Calculated properties

Q: What does GGA-PBEsol give for Cs2 I2 Ni3 P2 in Fmm2?
A: The calculated lowest direct band-gap energy E<sub>dir</sub> is 1.354 eV.

Q: What does HSE06@PBE give for S4 Sn1 Zr1 in P3m1 (shear strain of +4.5% between the [1-100] and [0001] directions)?
A: The calculated lowest direct band-gap energy E<sub>dir</sub> is 2.490 eV.

Task: estimate the rev-vdW-DF2 result for W4Se3Te5 in Pm.
Answer: ρ<sub>calc</sub> 9.444 g/cc, average nearest-neighbor distance ⟨d<sub>NN</sub>⟩ 2.630 Å, unit-cell edge length a 5.966 Å, length of lattice vector b 3.447 Å, lattice constant c 13.77 Å and ∠(a, c) of the conventional cell 90.02 degrees

Q: What does rev-vdW-DF2 give for Mo3 Te8 W1 in Pmm2 (uniaxial [100] strain of +1%)?
A: The mean atomic volume is 26 Å³ per atom.